Calculated properties

DFT-PBEsol run on Ta2Cu2C (No. 166) finished: E_f = -0.16 eV atom⁻¹
PET-MAD-S 1.6 (machine-learned potential) run on Rh4Zn3Bi (No. 139) finished: E_f = -0.33 eV atom⁻¹